First-principles data

orthorhombic KC3H3O4N2·H2O (Pnnm) by r²SCAN -> total magnetic moment per atom 0.00 Bohr magnetons per atom
orthorhombic TaTi3O3N (Pmm2) by r²SCAN -> total magnetic moment per atom 0.00 Bohr magnetons per atom
tetragonal BiSnW8 (P4/mmm) by r2SCAN+rVV10 -> total magnetic moment per atom 0.00 Bohr magnetons per atom
orthorhombic Ga3Cu12Rh (Pmm2) by r²SCAN -> total magnetic moment per atom 0.00 Bohr magnetons per atom
Ca3Lu2Ge5 (Pbcm) by r²SCAN -> total magnetic moment per atom 0.00 Bohr magnetons per atom
trigonal Ti8P9 (P-3m1) by r²SCAN -> total magnetic moment per atom 0.00 Bohr magnetons per atom
cubic BiLaSr3Se3 (I-43m) by r²SCAN -> total magnetic moment per atom 0.00 Bohr magnetons per atom
Mg3InTe4 (Pm-3m) by r²SCAN -> total magnetic moment per atom 0.00 Bohr magnetons per atom
rhombohedral H3OHgF3 (R3c) by r2SCAN+rVV10 -> total magnetic moment per atom 0.00 Bohr magnetons per atom
tetragonal UOTe (P4/nmm) by r²SCAN -> total magnetic moment per atom 0.67 Bohr magnetons per atom
trigonal Ti2HfCN2 (P3m1) by r²SCAN -> total magnetic moment per atom 0.00 Bohr magnetons per atom
Tl2TiO3 (Pnma) by r²SCAN -> total magnetic moment per atom 0.00 Bohr magnetons per atom
tetragonal CsTlSe2H2 (I4/m) by r2SCAN+rVV10 -> total magnetic moment per atom 0.00 Bohr magnetons per atom
monoclinic RuBaP2O7 (P21/c) by r2SCAN+rVV10 -> total magnetic moment per atom 0.00 Bohr magnetons per atom
tetragonal Tc2NbSi (P42/n) by GGA-PBEsol -> total magnetic moment per atom 0.00 Bohr magnetons per atom
monoclinic Al2SrAs2 (P21/c) by r²SCAN -> total magnetic moment per atom 0.00 Bohr magnetons per atom
triclinic TaMgYSrO6 (P-1) by r²SCAN -> total magnetic moment per atom 0.00 Bohr magnetons per atom
Co2ZnGe (Fm-3m) by r²SCAN -> total magnetic moment per atom 0.00 Bohr magnetons per atom
MgPt5Ag2 (P2/m) by r²SCAN -> total magnetic moment per atom 0.00 Bohr magnetons per atom
triclinic Zr11YLiO23 (P1) by r²SCAN -> total magnetic moment per atom 0.00 Bohr magnetons per atom
monoclinic Ga2ScAu2AgO6 (C2/m) by r²SCAN -> total magnetic moment per atom 0.00 Bohr magnetons per atom
Sc2O2(SeO3) (P21/c) by r²SCAN -> total magnetic moment per atom 0.00 Bohr magnetons per atom
Co5Ni4 (I4/mmm) by r²SCAN -> total magnetic moment per atom 1.31 Bohr magnetons per atom
Cs2Rb2Hf5O12 (P-3) by r2SCAN+rVV10 -> total magnetic moment per atom 0.00 Bohr magnetons per atom